DFT results

compound; space group; system; functional; remark; result
gaseous HfCl3(OH)⁺; -; doublet, cation of: trichloro(hydroxo)hafnium; ωB97X-D3(BJ); -; "E_ZPE 0.449 eV; minimum harmonic frequency ω_min 60 cm^-1; highest harmonic frequency 3906 cm^-1"
amorphous mixed oxide of indium, gallium and zinc in the atomic proportions 2:3:1; -; "Ga atom (bonded to 4 O; 2.52 Å from the defect) at an O vacancy (charge +2; the missing O was bonded to 1 In and 2 Ga; nearest metals In at 2.1 Å, Ga at 2.3 Å, Ga at 2.5 Å, Ga at 2.6 Å and Ga at 3.5 Å)"; r²SCAN; "such values missed their lab check; a learned potential made the glass"; "⁷¹Ga quadrupole coupling constant (C_Q) 26.1 MHz; asymmetry ηQ of the quadrupole coupling tensor 0.65"
the reactant complex of the gas-phase abstraction Ir(EtCp)(chd) + CH3 → Ir(cyclo[C(CHCH3)CHCHCHCH])(chd) + CH4; -; "doublet; chd: 1,3-cyclohexadiene"; PBE0-D3(BJ)//ωB97X-D3(BJ); not checked against measurements; enthalpy change from the free reactants at 298 K -5.1 kJ mol⁻¹
a stack of pseudomorphic Ge on Si0.25Ge0.75(001); -; interface 1; HISS; the same calculation in HSE06 missed its lab check; valence band offset (VBM of Ge less that of Si0.25Ge0.75) 0.24 eV
amorphous mixed oxide of indium, gallium and zinc in the atomic proportions 5:1:3; -; "O atom (bonded to 1 In, 1 Ga and 1 Zn; 2.71 Å from the defect) at interstitial H (charge -1; as H on metal; nearest metals Zn at 1.7 Å, In at 1.8 Å, Zn at 2.6 Å, Zn at 3.1 Å and Ga at 3.2 Å)"; LAK on r2SCAN geometries; "such values missed their lab check; a learned potential made the glass; usually not the lowest form at this charge"; ¹⁷O quadrupolar coupling constant C_Q 3.46 MHz
Si–O bond rupture in the Si(NH2)3-OSiH3 cluster model of silicon oxynitride on reaction with H2O in aqueous medium; -; +3 explicit H2O, pure H2O, associative; ωB97M-V/C-PCM//B3LYP-D4; this method missed its lab check; "Gibbs free energy of TS4 (Si–O bond formation) relative to the separated reactants at 25 °C 58.2 kJ mol⁻¹; free energy ΔG of the fourth reaction intermediate referenced to infinitely separated reactants (adduct, 25 °C) -3.2 kJ mol⁻¹; relative free energy ΔG of the Si–O bond-breaking transition state TS5 at 25 °C (separated reactants taken as zero) 45.8 kJ mol⁻¹; free energy of the product complex with respect to the isolated reactants at 25 °C -4.4 kJ mol⁻¹"
Si2N2O (amorphous); -; reaction Si-O + H2O → Si-OH + H-O of one molecule with one Si-O bond, one bond chosen as representative, 1.64 Å long, coordination 1 O + 3 N at the attacked Si and 2 Si at the leaving O, angle at that O 128°; transition-state theory on r2SCAN+rVV10; "not checked against measurements; a learned potential made the glass; may be several orders of magnitude too high; the attacked bond doesn't fully break; no tunnelling or back reaction"; "log10 of the rate constant in s⁻¹ from the pre-reaction complex at 25 °C -30.6; log₁₀ of the pseudo-first-order rate constant per bond in s⁻¹, in equilibrium with gas at 1 bar and 25 °C -35.7"
gas-phase reaction Al(CH3CH(CH2)CH3)2(Me-amd) → Al(CH3CH(CH2)CH2)(Me-amd) + CH3CH(CH3)CH3; -; Me-amd: N,N'-dimethylacetamidinate; transition-state theory on PBE0-D3(BJ) with Lindemann falloff; the same calculation in ωB97M-V missed its lab check on main-group rates; log10 k (s⁻¹) at 300 °C in 100 Pa N2 -8.3
a-InGaZnO4; -; "O atom (bonded to 2 In and 1 Ga; 3.08 Å from the defect) at interstitial H (charge +1; as a hydroxyl; nearest metals Zn at 2.5 Å, In at 2.6 Å, Ga at 3.0 Å, In at 3.0 Å and In at 3.2 Å)"; r²SCAN; "such values missed their lab check; a learned potential made the glass; includes a lasting rearrangement of the glass"; "¹⁷O quadrupolar coupling constant C_Q 4.50 MHz; asymmetry ηQ of the quadrupole coupling tensor 0.85"
isolated B⁰–P⁰ atom pair; -; lowest of the calculated electronic states; scalar-relativistic r2SCAN; -; "highest occupied one-electron energy level at an internuclear separation of 1.3 Å -7.30 eV; highest occupied one-electron energy level at an internuclear separation of 1.4 Å -6.99 eV; highest occupied one-electron energy level at an internuclear separation of 1.5 Å -6.68 eV"
AuPb3; I-42m, No. 121; after r2SCAN structural relaxation; r2SCAN + Boltzmann transport with a constant mean free path; "this method missed its lab check; the bands' parts of the mean Hall coefficient nearly cancel, so unequal scattering could change even its sign"; "nH(295 K) from the magnitude of the mean Hall coefficient 10.9 ×10²² cm⁻³; μH(295 K) per nm of mean free path 0.277 cm2/V·s"
a free-standing (112) film of 4 cation layers cut from anatase (I41/amd) TiO2; -; bare; r2SCAN+rVV10; "not checked against measurements; the k-mesh can miss a band edge"; electron affinity E_vac − EC (bulk EC, avg. of both faces) 5.62 eV
interstitial O at the coincidence interface of RuAl(110) with N-terminated TiN(111); -; one solute atom per 1.64 nm², matched at 13:21 surface cells, rotated by 11.3°, TiN strained by 1.7% and -1.2%; GGA-PBEsol; "the same calculation in r2SCAN missed its lab check; an idealized interface, with no sites tried inside the TiN"; Rice-Wang strengthening energy per solute atom (positive = strengthening, negative = embrittling), solute remaining on the TiN surface 1.14 eV
amorphous mixed oxide of indium, gallium and zinc in the atomic proportions 2:1:2; -; "O atom (bonded to 1 In and 2 Ga; to 1 In and 3 Ga without the defect; 3.56 Å from the defect) at interstitial H (charge +1; as a hydroxyl; nearest metals Zn at 2.4 Å, In at 2.5 Å, Ga at 2.5 Å, Ga at 2.5 Å and Zn at 2.6 Å)"; r²SCAN; "such values missed their lab check; a learned potential made the glass; the sign means little, as η is near 1"; "¹⁷O quadrupolar coupling constant C_Q 3.95 MHz; asymmetry ηQ of the quadrupole coupling tensor 0.98"
Cu; Fm-3m, No. 225; step running along the [011] direction on the (100) facet, vicinal (3 -1 1), 3.8 Å terraces, step height 1 ML, no reconstruction, Cu site with CN = 10 for r_cut = 3.03 Å; GGA-PBEsol; -; "outward relaxation perpendicular to the vicinal surface relative to the bulk-terminated position 0.04 Å; average change from bulk in the lengths of bonds to neighboring atoms -0.3 %; εd − EF (occupied states only) -2.68 eV"
gaseous NiF3; -; name: nickel trifluoride; ωB97M-V without VV10//ωB97X-D3(BJ); -; dipole moment 0.28 D